Calculated properties

cubic AlCuPdRh in F-43m, under an applied pressure of 3 GPa by DFT-r2SCAN -> density of states within about 0.2 eV of the Fermi level 0.256 states/eV per atom, mean Fermi velocity 6.777 10⁵ m/s
tetragonal TaTiC2 in P4mm by BEEF-vdW -> density of states within about 0.4 eV of the Fermi level 0.300 states/eV per atom
trigonal ordered HgSe0.25Te0.75 in P3m1 by Stillinger-Weber (force field) (remark: without LO-TO splitting) -> top optical phonon 202 cm-1
Ni2CuAl in I-4m2 by DFT-PBEsol -> lowest optical phonon at the zone centre (negative if imaginary) 188.5 cm⁻¹, resistivity from phonons at 300 K (in the basal plane) 8.870 μΩ cm, resistivity from phonons at 300 K (along c) 4.897 μΩ cm, electron-phonon coupling constant λ 0.166, electrons' mean free path at 300 K 13.46 nm
monoclinic HgPb2O2I2 in C2/m by G0W0+BSE -> refractive index at 589 nm with excitons 2.788
tetragonal gallium(III) arsenide in P4_2/mnm by DFT-r2SCAN -> density 5.002 g/cm³, mean distance to the nearest neighbour 2.437 Å, lattice constant a 6.920 Å, lattice constant c 4.011 Å, mean distance from the As site to its 4 nearest neighbours 2.459 Å; vs measured: GaAs (cubic, F-43m): density = 5307 kg/m³, or 5.307 g/cm³ (single crystal)
TiNb2Ni2Ru in I4/mmm by optB86b-vdW (remark: doubtful: it includes the strain energy of another functional's geometry) -> energy of formation -0.28 eV/atom
hexagonal GST147, uniaxially strained by +2.4% along [1-100], zero transverse strain by r2SCAN+rVV10 -> energy relative to the unstrained cell 4.512 meV/atom, uniaxial stress, positive in tension 1.853 GPa
monoclinic Al3Ga2InAs4Sb2 in Cm, +3% axial strain in the [100] direction by PET-OMAD-S (machine-learned potential) (remark: without LO-TO splitting) -> top optical phonon 338 cm-1
tetragonal RuMoZr in I4mm by SOGGA -> density of states within about 0.2 eV of the Fermi level 0.954 states/eV per atom, mean Fermi velocity 3.441 10⁵ m/s
tetragonal CdCu2SiSe4 in I-42m by DFT (LDA) -> computed band gap 0.34 eV
monoclinic ZnSrBa2S4 in P2/m by DFT-r2SCAN -> density 4.182 g/cm³, mean distance to the nearest neighbour 2.866 Å, lattice constant a 7.539 Å, lattice constant b 4.138 Å, lattice constant c 7.598 Å, β of the conventional cell 111.4 °